Computed values

According to PBEsol ΔSCF on r2SCAN geometries, C substituting for N paired with B substituting for Si in β-Si3N4 (charge 0, on the N site with 3 Si at 1.73 Å, atom: B with 3 N at 1.58 to 1.63 Å and 1 C at 1.75 Å, part of the defect) (remark: such values missed their lab check, which had only other elements) has a B 1s binding energy minus that of boron substituting for silicon in charge state -1 of -0.02 eV. At the r2SCAN level, Pt substituting for Si in hexagonal VSi2 (space group P6_222) shows a ΔV_rel, 243-site supercell of 6.5 Å^3, a shortest defect–Si distance of 2.46 Å and a Bader charge of the Pt defect atom of -1.53 e. At the r2SCAN-D4//ωB97X-D3(BJ) level, the removal of NH3 from gaseous Rh(CO)(NH3) to leave Rh(CO) (remark: not checked against measurements) shows a bond dissociation energy D_0 of 1.42 eV. At the rev-vdW-DF2 level, the reaction Cu(dmap)2* → Cu(dmap)* + dmap* on Al-terminated θ-CuAl2(001) precovered with 1.1 dmap per nm² (1.83 nm² cell, dmap: 1-dimethylamino-2-propoxide) (remark: the surface itself rearranges) shows a TS Cu···O distance (bond cleavage) of 3.07 Å, an absolute value of the transition-state imaginary frequency, frozen slab of 48 cm⁻¹, a net adsorbate charge at the transition state from Bader analysis of -2.09 e and a zero-point energy contribution to the forward activation barrier of -0.01 eV. According to ωB97M(2)//PBE0-D3(BJ), the gas-phase reaction Ni(acac)2 → Ni(CH3C(O)CHCO)(acac) + CH3 (acac: acetylacetonate) (remark: not checked against measurements; a ground state's spin is unsure) has a reaction enthalpy at 298 K of 336.7 kJ mol⁻¹. According to r2SCAN+rVV10, a C atom (in C4H10AlO4; bonded to 3 H and Al) of the adsorbed product of the step O-AlMe(OiPr)* + O3 → O-AlMe(OCMe2-OOOH)* (earlier: AlMe2(OiPr) monomer binds at O-H and loses Me as CH4) on α-cristobalite SiO2(101) with 4.9 Q³ silanols/nm² (coverage 0.61 per nm²) (remark: the product may have lower forms) has a min. C-H bond distance of 1.09 Å, a distance from C to its farthest bonded H neighbor of 1.10 Å, a C-Al bond distance of 1.94 Å and a Δz above the uppermost heavy atom of the adsorbate-free surface of 2.3 Å. According to r2SCAN, C grain-boundary diffusion in fcc Rh along the Σ5 (210)[001] symmetric tilt boundary (remark: this method missed its lab check) has a segregation energy from the Rh lattice interior, most stable bulk site as reference (negative = stable segregation) of -1.04 eV. According to HSE06, F on C's site next to interstitial O in 4H-SiC (space group P63mc) (4H polytype, charge 0, spin 1/2, on the quasi-cubic site of C, about Cs symmetry, nucleus: O with 2 Si at 1.64 to 1.65 Å, part of the defect, 2.79 Å from the atom with the most spin) (remark: probably depends on the cell's size) has a p-orbital spin population in the atom's PAW sphere of 0.004 electrons.